compound	symmetry	system	method	formation enthalpy [eV]
2H-BaCoO₃	P6₃/mmc	neutral vacancy on the Ba sublattice, 30-atom supercell, referenced to the pure elements	GGA-PBEsol	7.66
theta-CuGa₂	P4/mmm	neutral vacancy on the Ga sublattice, Ga-rich environment, 24 atoms per supercell	PET-OMAD-S (machine-learned potential)	0.83